Calculations on the reaction [C6H6N]* + MoCl5 → Cl* + [C6H6N]MoCl4 at a full inhibitor layer of aniline (bound by aniline + OH* → C6H6N* + H2O; 4.6 per nm²) on m-HfO2(-111) with surface hydroxyls present as bridging OH (2.3 nm⁻²) and terminal OH (2.3 nm⁻²) (in-plane cell area 1.31 nm²) with rev-vdW-DF2//r2SCAN+rVV10 (remark: not checked against measurements) yield an adsorbed-product state energy with respect to the isolated reactants of -1.37 eV and a ΔE, separated reactants → separated products of -0.68 eV.